{"formula": "Me2AlCl on Ge(110) whose top Ge atoms each carry one H", "case": "molecular adsorption, coverage 0.74 nm⁻²", "xc": "rev-vdW-DF2//r2SCAN+rVV10", "remark": "not checked against measurements; counts from the monomer, though the vapour can be largely dimers", "adsorption energy (negative if bound) [eV]": -0.51}
{"formula": "HI adsorbed on the clean, buckled-dimer Si(100)-p(2×2) surface", "case": "molecular adsorption, coverage 0.85 nm⁻²", "xc": "r2SCAN+rVV10", "remark": "this method missed its lab check; at best metastable, as a reacted form is lower in r2SCAN+rVV10", "adsorption energy (negative if bound) [eV]": -0.24}
{"formula": "benzene adsorbed on amorphous SiO2 with 4.1 OH per nm²", "case": "coverage 0.69 per nm², intact", "xc": "HSE06-D3//r2SCAN+rVV10", "remark": "the same calculation in r2SCAN+rVV10 missed its lab check; one small patch, and a learned potential made the glass; the surface is metastable, as it has a lower form", "adsorption energy (negative if bound) [eV]": -0.78}
{"formula": "AsH3 adsorbed on fluorinated monoclinic ZrO2(-111), with 18.0 F per nm²", "case": "coverage 0.75 per nm², intact", "xc": "r2SCAN+rVV10", "remark": "not checked against measurements; the surface is metastable, as it has a lower form; a bond of the surface opens", "adsorption energy (negative if bound) [eV]": -0.51}